Computed values

RPBE + harmonic transition-state theory on rescaled r²SCAN geometries and vibrations predicts that H migration by the interstitial mechanism in HfN [Fm-3m] (no tunneling) (remark: not checked against measurements) has a log10 diffusivity (m²/s, T = 100 °C) of -24.0, a log10 diffusivity (m²/s, T = 400 °C) of -15.9, a log10 diffusivity (m²/s, T = 800 °C) of -12.2, a diffusion activation energy Q (from the slope of the Arrhenius plot at 400 °C) of 1.35 eV and a log₁₀ of the diffusivity prefactor in m²/s at 400 °C of -5.8.
r²SCAN ΔSCF on r²SCAN+rVV10 geometries predicts that an O atom (in C6H19BHfN3O2; bonded to B and Hf; accepting an H bond from O) of the adsorbed product of the step B-O-H* + Hf(NMe2)4 → B-O-Hf(NMe2)3* + HNMe2 (earlier: BCl3 binds at O-H and loses Cl as HCl, then H2O replaces the grafted group's Cl with OH, releasing HCl (twice)) on OH-terminated α-cristobalite SiO2(101) bearing 4.9 single Si–OH groups per square nanometer (coverage 0.61 per nm²) (remark: not checked against measurements; the product may have lower forms) has a shift in O 1s core ionisation energy relative to oxygen attached to 2 H in H2O gas of -3.07 eV, an initial-state O 1s chemical shift referenced to O bonded to 2 H atoms in the free H2O molecule of -0.07 eV and a final-state contribution to the O 1s core-level shift relative to O bonded to 2 H in gas-phase H2O of -3.00 eV.
ωB97M-V/SMD//B3LYP-D4 with 12 explicit outer waters predicts that the equilibrium [SnCl4(H2O)2](aq) + Cl⁻(aq) ⇌ [SnCl5(H2O)]⁻(aq) + H2O (remark: this method missed its lab check; the method's mean absolute error on like measurements is 1.8 log units) has a common logarithm of the equilibrium binding constant at 25 °C of -3.7 and a ΔrG⦵(25 °C) of 20.9 kJ mol⁻¹.
transition-state theory on r²SCAN+rVV10 (no better than guessing on published processes) gives the initial uptake of Mo(CO)6 with no inhibitor on clean Mo(110) vs. amorphous SiO2 with 4.1 OH/nm² (precursor at 10 Pa) (remark: this method missed its lab check on sticking probabilities; first steps on ideal surfaces, not a film's selectivity; one patch of a glass that a learned potential made; the slab has a lower form; this approach missed its lab check on selectivity; uptake on Mo(110) may be too high) a log10 of the ratio of the uptake rate on Mo(110) to that on SiO2 at 150 °C of 9.9, a log10 of the ratio of the uptake rate on Mo(110) to that on SiO2 at 250 °C of 8.8 and a log10 of the ratio of the uptake rate on Mo(110) to that on SiO2 at 350 °C of 8.1.
HISS gives an O vacancy near the interface of SiO2 on Si3N4 (1.5 Å into the amorphous SiO2 from interface 1, at a site bonded to 2 Si) (remark: one site in one model; a metastable level in HSE06; the carrier is trapped on other atoms nearby; not converged with the cell's size; the same calculation in HSE06 missed its lab check) a +2/+1 CTL referenced to the VBM of amorphous Si3N4 of 1.58 eV.
r²SCAN gives a single H atom trapped in an O vacancy in amorphous InGaZnO4, cooled at 3 K/ps (charge -1, with H bonded to Zn at 1.58 Å, Ga at 1.99 Å, and 2.45 Å from the nearest O) (remark: a learned potential made the glass; this method's wavenumbers just missed their lab check) a top harmonic frequency among the H vibrations of 1678 cm⁻¹ and a net Bader charge of H of -0.46 e.
harmonic transition-state theory on optB88-vdW//rev-vdW-DF2 gives the reaction Cu(hfac)(vtms)* → Cu(vtms)* + hfac* on Al-terminated θ-CuAl2(001) precovered with 15.9 Al per nm² (1.83 nm² cell, hfac: hexafluoroacetylacetonate, vtms: vinyltrimethylsilane, SiC5H12) (remark: the same calculation in rev-vdW-DF2 missed its lab check on clean surfaces' barriers; the surface itself rearranges; a bond is so stretched that an adsorbate may be little more than its pieces; an adsorbed state may be short-lived; it may split as it lands; the saddle has no imaginary mode on a rigid slab; may be too fast, as any rise to the separated fragments isn't counted) a log10(kf/s⁻¹) at 200 °C of 11.8, a log10(kf/s⁻¹) at 300 °C of 11.9 and a log10(kf/s⁻¹) at 400 °C of 12.0.
r²SCAN+rVV10//rev-vdW-DF2 predicts that the reaction cyclo[CH(SiCl)CHCHCHCH]* → cyclo[CH(Si)CHCHCHCH]* + Cl* on Mo/Si-terminated tetragonal MoSi2(110) (remark: not checked against measurements) has a reaction energy relative to isolated adsorbed species, without coadsorbate interactions of 0.23 eV.
RPBE gives iridium cluster containing 3 atoms, supported on copper(100) (unreacted with the surface) (remark: the same calculation in r2SCAN+rVV10 missed its lab check; rests on an intact structure that is metastable against reacting with the surface) an energy of the heaped or upright form less the flat-lying form of 1.42 eV.
HSE06 predicts that a P interstitial defect (P_i) in trigonal LN (remark: a lower state may be missing; this method missed its lab check on levels) has a zero-phonon transition energy for hole capture by the q = +2 defect of 4.45 eV, a reorganization energy for hole capture by the q = +2 defect of 0.54 eV, an average vibrational quantum for hole capture by a center of charge +2 of 92 meV, a lower limit of the Huang-Rhys parameter for hole capture at q = +2 of 5.9, a classical hole capture barrier (q = +2) of 7.09 eV and a luminescence band maximum for radiative capture of a hole by the defect with charge +2 of 3.91 eV.
RPBE//r²SCAN+rVV10 gives the etch step (*Ge)SiF3 + HF(g) → *GeH + SiF4(g) (HF breaking the last Si-Ge back bond; once the site has reacted with 2 F2; Ge in place of two of the site's Si neighbours) on Si(100)-(2×1), with one F on each dimer atom (1.18 nm² cell) (remark: not checked against measurements; other bonds change too) an overall reaction energy, separated reactants to separated products of -1.86 eV, a reaction energy before product desorption, relative to the separated reactants of -1.54 eV and a desorption energy (E_des) of the gas-phase product of -0.32 eV.
r²SCAN gives non-polar orthorhombic (Pbcn) Hf0.5Zr0.5O2 with Sb on 12.5% of the cation sites and compensating vacancies on 3.12% of the O sites (stress-free, one quasi-random Hf14Zr14Sb4O62 cell) (remark: not checked against measurements) a relative energy (polar Pca2_1 phase = 0) of 30.9 meV per formula unit.
r²SCAN-D4//ωB97X-D3(BJ) predicts that the gas-phase ligand exchange AlF3 + SiH2Cl2 → AlHF2 + SiHCl2F (remark: not checked against measurements; the saddle lies below the separated products) has an activation enthalpy at 298 K relative to the separated reactants on the singlet surface of 19.8 kJ mol⁻¹.
PBEsol gives F atom adsorption on the (0001) surface of hexagonal ruthenium metal [P6_3/mmc] (unreconstructed, with the B step (close-packed, with a triangular microfacet), on the vicinal (01-19) surface with terraces 10.5 Å wide on average, between A and B steps in turn, one F per 8.1 Å of step, with F at the step, bonded to 2 Ru of the step's edge) (remark: converged only to about 0.04 eV) a work function minus that of the bare surface of 0.17 eV.
scalar-relativistic r²SCAN gives a two-atom system of uncharged Si and Se in free space (lowest electronic state found, head-on collision, by centre-of-mass energy) (remark: not checked against measurements) a distance of closest approach r0 at E = 1000 eV of 0.4942 Å and a distance of closest approach r0 at E = 3000 eV of 0.3249 Å.
optB88-vdW//r²SCAN+rVV10 gives an inhibitor layer of ethanol (bound by EtOH → C2H5O* + ½ H2) on clean Co(0001) surface (1.47 nm² cell) (remark: r2SCAN+rVV10 missed its lab check on layers' densities and losses) a maximum coverage before sites run out or added molecules gain over 0.5 eV less than the first of 5.4 molecules per nm².